First-principles data

1. ordered WSi1.5Ge0.5 (010) (Amm2), 6.9 Å film: PBE average nearest-neighbor distance ⟨d_NN⟩ 2.543 Å, film thickness (nucleus to nucleus) 5.200 Å, separation of the closest pair of atoms 2.478 Å